Calculated properties

second intermediate in the aqueous cleavage of the Nb-N bond of NbO(OH)2-NHNbO(OH)2 (a cluster model of the oxidised surface of a nitride of Nb) by HF, 3 further explicit waters, etchant at 1 mol/L, a path on which the metal first binds the new group; at this point: with the bond whole and a new group other than water on the metal
functional: B3LYP-D4/C-PCM
Nb–N distance to the leaving group: 2.279 Å
new Nb–F bond length: 1.965 Å
angle subtended at the central atom by the added group and the leaving group: 79 degrees

gas-phase ligand exchange via proton transfer NbI₅ + (CH₃)₂NNH₂ → Nb(CH₃N(CH₃)NH)I4 + HI
functional: ωB97X-D3(BJ)
new Nb–N bond length in the first product: 1.90 Å
Mayer bond order of the first product's new niobium–nitrogen bond: 1.64
charge on Nb in the first product from Hirshfeld population analysis: 0.57 e
r_H–I (new bond in product 2): 1.61 Å
second-product Mayer bond order for the newly created H–I bond: 0.99